MACE-MPA-0 (machine-learned potential) run on Cu2Pt (R32) finished: volume = 13.4 Å³/atom
r2SCAN run on orthorhombic MoNbN2 (#44) finished: volume = 10.5 Å³/atom
PBEsol run on tetragonal ordered In0.75Ga0.25Te (#97), -3% biaxial strain in the (110) plane finished: volume = 28.2 Å³/atom
PBE run on monoclinic AlTi (#12) finished: volume = 16.3 Å³/atom